rhombohedral La₄Sc (R3̄m), at a pressure of 0.5 GPa by HSE06 => density of states within about 0.2 eV of the Fermi level 1.118 states/eV per atom
Ag3Cu (P4/mmm) by MS0 => density of states within about 0.2 eV of the Fermi level 0.270 states/eV per atom
D0a NbNi₃ by rev-vdW-DF2 => density of states within about 0.2 eV of the Fermi level 0.667 states/eV per atom
tetragonal AgZn₃ (I4/mmm), same cell size and shape as PdZn₃ by r²SCAN+SOC => density of states within about 0.2 eV of the Fermi level 0.230 states/eV per atom
rhombohedral LaAuSi₂ (R3̄m), same cell size and shape as LaRhSi₂ by PBEsol+SOC => density of states within about 0.2 eV of the Fermi level 0.166 states/eV per atom, mean Fermi velocity 4.558 10⁵ m/s
tetragonal MgRh₂NiC (P4/mmm) by LDA => density of states within about 0.2 eV of the Fermi level 0.279 states/eV per atom
cubic V₂CrFe (Fm3̄m) by HSE06 => density of states within about 0.2 eV of the Fermi level 0.226 states/eV per atom, mean Fermi velocity 4.195 10⁵ m/s
trigonal Sn₅Si₂C (P3m1) by LAK => density of states within about 0.2 eV of the Fermi level 0.140 states/eV per atom
BaRu2C2 (I4/mmm), on the lattice of BaFe2C2 by LAK => density of states within about 0.2 eV of the Fermi level 0.665 states/eV per atom
ScZr2Si (I-4m2), on the lattice of ScZr2Al by r2SCAN => density of states within about 0.2 eV of the Fermi level 1.064 states/eV per atom, mean Fermi velocity 2.567 10⁵ m/s, Drude plasma energy (mean over directions) 3.317 eV, Drude plasma energy (in the basal plane) 3.627 eV, Drude plasma energy (along c) 2.590 eV, resistivity times mean free path, ρλ (mean over directions) 13.11 10⁻¹⁶ Ω m²
trigonal Hf₂TiSe₃Te₃ (P3m1), uniaxially strained by +4.5% along [112̄0] by LDA => density of states within about 0.2 eV of the Fermi level 0.286 states/eV per atom
rock-salt GaTe, +1.5% equibiaxial strain in (001) by PBEsol+SOC => density of states within about 0.2 eV of the Fermi level 0.410 states/eV per atom, mean Fermi velocity 11.02 10⁵ m/s
hexagonal W₃VC₄ (P6̄m2) by HISS => density of states within about 0.2 eV of the Fermi level 0.245 states/eV per atom
Heusler LiRhGa₂ by WC => density of states within about 0.2 eV of the Fermi level 0.388 states/eV per atom, mean Fermi velocity 8.168 10⁵ m/s
ReRuRhGe (F-43m) by HSE06 => density of states within about 0.2 eV of the Fermi level 1.361 states/eV per atom, mean Fermi velocity 2.337 10⁵ m/s
rhombohedral Zr₃Te₅Se (R3) by BEEF-vdW => density of states within about 0.2 eV of the Fermi level 0.265 states/eV per atom
gray tin (Sn), +4.5% shear deformation between [110] and [001] by MS1 => density of states within about 0.2 eV of the Fermi level 0.073 states/eV per atom, energy relative to the unstrained cell 6.366 meV/atom, shear stress 1.159 GPa
trigonal BGa₃P₃Sb (P3m1) by r2SCAN => density of states within about 0.2 eV of the Fermi level 0.138 states/eV per atom
monoclinic ordered Sc₂S₀.₅Se₂.₅ (C2/m) by PBEsol => density of states within about 0.2 eV of the Fermi level 0.153 states/eV per atom
orthorhombic Pd₅Zn (Cmmm) by r2SCAN => density of states within about 0.2 eV of the Fermi level 0.994 states/eV per atom
rhombohedral Hf₂TaCN (R3m) by optB86b-vdW => density of states within about 0.2 eV of the Fermi level 0.224 states/eV per atom
tetragonal PtNi₂Ge₃ (P4/mmm) by HSE06 => density of states within about 0.2 eV of the Fermi level 0.303 states/eV per atom, elastic constant C11 175.2 GPa, elastic constant C12 129.5 GPa, elastic constant C13 142.3 GPa, elastic constant C33 187.0 GPa, elastic constant C44 -0.03 GPa
tetragonal Y₃CuNi₂ (P4/mmm) by PBEsol => density of states within about 0.2 eV of the Fermi level 0.698 states/eV per atom, shear modulus (Hill average) 37.62 GPa, Young's modulus (Hill average) 98.80 GPa, elastic constant C11 141.7 GPa, elastic constant C12 65.44 GPa, elastic constant C13 57.81 GPa
monoclinic Ta₄NbW (C2/m), +1.6% equibiaxial strain in (010) by PBEsol => density of states within about 0.2 eV of the Fermi level 1.160 states/eV per atom, energy relative to the unstrained cell 7.875 meV/atom, mean in-plane stress, positive in tension 4.468 GPa